Formula, Symmetry, System, Theory, Remark, Result
BaSe2, C2/c, N at the Se position, r2SCAN+rVV10 with HSE06 band edges, -, charge-state transition level (+/0) referenced to the VBM 0.66 eV; charge-state transition level (+/0) under the CBM 0.98 eV; charge-state transition level (0/-) referenced to the VBM 1.14 eV; charge-state transition level (0/-) under the CBM 0.50 eV
BaCaGa4O8, Imm2, "O vacancy defect, site 4d at 0 0.33 0.08", HSE06 hybrid DFT, further charges may be stable, charge-state transition level (2+/0) referenced to the VBM 2.73 eV; charge-state transition level (2+/0) under the CBM 2.20 eV
CsScMo2O8, P-3m1, O interstitial, DD-RSH-CAM, -, charge-state transition level (-/2-) referenced to the VBM 5.68 eV; charge-state transition level (-/2-) under the CBM 1.94 eV
Ta2Ni3S8, Pbam, "Tm at the Ni position, site 4g at 0.15 0.27 0", r2SCAN with HSE06 band edges, further charges may be stable; 4f levels left out, charge-state transition level (+/0) referenced to the VBM 1.07 eV; charge-state transition level (+/0) under the CBM 0.01 eV
Ge2Sb2Se5, P-3m1, Sb vacancy defect, HSE06 hybrid DFT, -, charge-state transition level (0/-) referenced to the VBM 0.00 eV; charge-state transition level (0/-) under the CBM 0.46 eV; charge-state transition level (-/2-) referenced to the VBM 0.00 eV; charge-state transition level (-/2-) under the CBM 0.46 eV; charge-state transition level (2-/3-) referenced to the VBM 0.00 eV; charge-state transition level (2-/3-) under the CBM 0.46 eV
quartz (SiO2), P3_221, C–Zr defect pair (C_O–Zr_Si), r2SCAN meta-GGA, C_O–Zr_Si(+4) has rearranged away from the named sites; C_O–Zr_Si(+4) may not be converged; C_O–Zr_Si(+3) has rearranged away from the named sites; C_O–Zr_Si(+3) may not be converged; the host may rearrange around C_O–Zr_Si(+4); a lower state of C_O–Zr_Si(+4) may be missing, charge-state transition level (4+/3+) referenced to the VBM -0.56 eV
kesterite Cu2ZnGeS4, I-4, Sb on Ge's site, HSE06 hybrid DFT, -, charge-state transition level (+/0) referenced to the VBM 0.90 eV; charge-state transition level (+/0) under the CBM 1.00 eV; charge-state transition level (0/-) referenced to the VBM 1.37 eV; charge-state transition level (0/-) under the CBM 0.53 eV
c-Si, -, N–Se defect pair (N_Si–Se_Si), r2SCAN meta-GGA, -, charge-state transition level (+/0) referenced to the VBM 0.71 eV
TiO2-II, Pbcn, H interstitial, HSE06 hybrid DFT, further charges may be stable, charge-state transition level (+/0) referenced to the VBM 3.66 eV; charge-state transition level (+/0) under the CBM 0.53 eV
La2YRhO6, P21/c, "O vacancy, site 4e at 0.15 0.04 0.26", r2SCAN with HSE06 band edges, further charges may be stable, charge-state transition level (2+/+) referenced to the VBM 0.68 eV; charge-state transition level (2+/+) under the CBM 2.95 eV; charge-state transition level (+/0) referenced to the VBM 1.29 eV; charge-state transition level (+/0) under the CBM 2.34 eV
KGaH4, Pnma, Zn at the Ga position, HSE06 hybrid DFT, further charges may be stable, charge-state transition level (+/-) referenced to the VBM 3.49 eV; charge-state transition level (+/-) under the CBM 2.75 eV
CdSc2Se4, Fd-3m, Li at the Cd position, DD-RSH-CAM, further charges may be stable, charge-state transition level (+/-) referenced to the VBM 0.15 eV; charge-state transition level (+/-) under the CBM 1.55 eV
Cd7ZnTe8, F-43m, Zn vacancy defect, r2SCAN+rVV10 with HSE06 band edges, further charges may be stable, charge-state transition level (2+/0) referenced to the VBM 0.18 eV; charge-state transition level (2+/0) under the CBM 1.43 eV; charge-state transition level (0/2-) referenced to the VBM 0.28 eV; charge-state transition level (0/2-) under the CBM 1.33 eV
LiN3, C2/m, "N vacancy defect, site 2d at 0 0.5 0.5", HSE06 hybrid DFT, -, charge-state transition level (+/0) referenced to the VBM 3.54 eV; charge-state transition level (+/0) under the CBM 1.48 eV; charge-state transition level (0/-) referenced to the VBM 4.51 eV; charge-state transition level (0/-) under the CBM 0.51 eV
C-type Sc2O3, -, vacancy–vacancy defect pair (Vac_O–Vac_Sc), PBE0, -, charge-state transition level (-/2-) referenced to the VBM 5.03 eV; charge-state transition level (2-/3-) referenced to the VBM 5.80 eV
ZnAl10O16, R3m, Li on Zn's site, DD-RSH-CAM, further charges may be stable, charge-state transition level (+/0) referenced to the VBM 1.75 eV; charge-state transition level (+/0) under the CBM 6.75 eV; charge-state transition level (0/-) referenced to the VBM 2.21 eV; charge-state transition level (0/-) under the CBM 6.29 eV